{"compound": "CoRh₂Ir", "space_group": "I4̄m2, tetragonal", "method": "r²SCAN", "magnetisation [T]": 0.61, "spin polarisation at Fermi level [%]": -27}